First-principles data

* CuNi2RuFe2 [No. 5], collinear up-up-down state: HSEsol (remark: doubtful: the run may have ended in a false, metastable or unconverged electronic or spin state) relative energy ΔE (FM start = 0) 87.19 meV per Fe atom